Task: estimate the HSE result for the H-decorated V_Ga near the Si3N4/polar-face Al0.25Ga0.75N interface (in the Al0.25Ga0.75N layer, 3.2 Å from its metal-polar (0001) boundary with Si3N4 (interface 1)) (remark: one site in one model; not checked against measurements).
Answer: H trapping energy relative to the H interstitial 5.8 Å into Al0.25Ga0.75N (positive = bound), EF at the gap center of Al0.25Ga0.75N 2.87 eV and H binding energy, interstitial reference 5.8 Å into the Al0.25Ga0.75N (positive = bound), n-type limit with EF at the Al0.25Ga0.75N CBM 2.44 eV